Calculated properties

Formula; Space group; Case; Functional; Remark; Density of states within about 0.4 eV of the Fermi energy [states/eV per atom]
rhombohedral Ge6C; R3m, no. 160; neutral Ge vacancy (site 2 of 12), 42-atom supercell; GFN1-xTB (tight binding); doubtful: this method may have relaxed the cell to another structure than the given one; 0.277
Ti2Pd3In; P-3m1; Zn substituting for Pd (next to 1 In, 6 Pd and 7 Ti), 1 in 18; BEEF-vdW; -; 0.972